Computed values

monoclinic CaCuAu3Al8 (C2/m) was studied in LDA (remark: doubtful: it includes the strain energy of another functional's geometry), where its mixing enthalpy with respect to I4/mmm CaCu4Al8 and I4/mmm CaAu4Al8 equals -3.194 meV/atom.